Computed values

| Crystal | Space group | Theory | Formation energy [eV atom⁻¹] |
|---|---|---|---|
| S2O2Cl6 | C2/m | r²SCAN+D4 | -0.57 |
| C15 W2Hf | Fd-3m | r2SCAN | -0.17 |